Task: estimate the r2SCAN result for the Hf2NiGa3 (20-1) surface (Cm).
Answer: adsorption energy of whole CO in r2SCAN -2.20 eV